- ordered Si$_{0.5}$Sn$_{0.5}$ in Pmma, +0.75% equibiaxial strain in (001): DFT (PBE) energy relative to the unstrained structure 0.927 meV atom⁻¹, average in-plane stress (tensile positive) 0.704 GPa
- La$_3$O$_6$Sc in R-3, -1.5% (11-20) biaxial strain, out-of-plane dimension fixed: DFT (PBE) energy relative to the unstrained structure 6.826 meV atom⁻¹, average in-plane stress (tensile positive) -4.324 GPa
- SrLaGaO4 in I4mm, +1.5% biaxial strain in the (110) plane, other dimensions held: DFT (PBEsol) energy relative to the unstrained structure 6.027 meV atom⁻¹, average in-plane stress (tensile positive) 5.036 GPa
- ordered In$_{0.5}$Ga$_{0.25}$Al$_{0.25}$N in Pm, +2% uniaxial deformation along [010], cell otherwise fixed: GFN1-xTB (tight binding) energy relative to the unstrained structure 2.341 meV atom⁻¹, σ (uniaxial, tension positive) 2.581 GPa